According to RPBE, volume diffusion of Hf in fcc Ir (remark: the same calculation in r2SCAN missed its lab check) has a migration barrier of the Hf_Ir–V_Ir complex of 2.49 eV.